| Compound | Space group | System | Method | Remark | Result |
|---|---|---|---|---|---|
| orthorhombic Al2InN3 | Cmc2_1, orthorhombic | uniaxial [001] strain of +1.5% | DFT-PBEsol | - | CBM effective mass 0.22 m_0 |
| Ta2Al3C4 | P63/mmc | +1% biaxial strain in the (11-20) plane | DFT (r2SCAN) | - | mean atomic volume 11.3 Å3/atom |
| rhombohedral IrRuSi4 | R-3m, rhombohedral | - | DFT-PBEsol | - | mean atomic volume 15.0 Å3/atom |
| rhombohedral perovskite KNbO3 | - | -0.8% (0001) biaxial strain | PET-OMAD-S (machine-learned potential) | - | E_strained − E_unstrained 1.392 meV per atom; average in-plane stress (σxx + σyy)/2 (tensile > 0) -2.222 GPa |
| trigonal CGeSi2 | P3m1, trigonal | -3.6% [0001] uniaxial strain, lateral dimensions fixed | PET-OMat-S (machine-learned potential) | - | lowest q = 0 optical phonon frequency ν_opt (minus sign if imaginary) 119.7 cm-1 |
| Pb3SSe2 | Immm | - | DFT-PBE | - | theoretical density 7.728 g/cm3; mean nearest-neighbour (NN) spacing 3.047 Å; lattice constant a 4.343 Å; b-axis lattice constant 6.156 Å; c lattice constant 13.04 Å; average Pb-site bond length (6 nearest neighbors) 3.075 Å |
| monoclinic ordered Ta1.5Nb0.5O5 | Pm, monoclinic | +1.2% (001) biaxial strain | DFT-PBE | - | CBM effective mass 0.70 m_0 |
| hexagonal Au2CuSn | P-6m2, hexagonal | - | PET-OMat-S (machine-learned potential) | doubtful: it relaxed to a cell whose proportions differ from the given one's by over 8%; without LO-TO splitting | top zone-centre optical mode 143 cm-1 |
| orthorhombic MgN2Si | Pna2_1, orthorhombic | uniaxial [100] strain of -1% | PET-OMat-S (machine-learned potential) | - | mean atomic volume 10.8 Å3/atom |
| rhombohedral CaO8Pt3Sr | R3m, rhombohedral | - | DFT-PBEsol | - | hole effective mass mh* harmonically averaged over directions 2.719 m_0 |
| monoclinic CdPd2Pt | C2/m, monoclinic | +1.5% (100) biaxial strain | DFT-PBEsol | - | longest Pt bond length in the first coordination shell 2.876 Å; (100) out-of-plane strain -1.264 % |
| orthorhombic GeO6Ti2 | C222, orthorhombic | - | DFT (r2SCAN) | doubtful: it includes the strain energy of another functional's geometry | ΔHf -2.73 eV atom⁻¹ |